r2SCAN meta-GGA run on orthorhombic InAg₃Mg₂La₃ (Amm2) finished: plasma frequency along the a axis = 3.9 eV, ω_p (E ∥ b) = 2.4 eV, plasma energy along the c axis = 2.5 eV
r2SCAN meta-GGA run on Sr3SF3 (R-3) finished: average Sr vibrational frequency ω_av = 127 cm^-1, average S vibrational frequency ω_av = 211 cm^-1, average F vibrational frequency ω_av = 223 cm^-1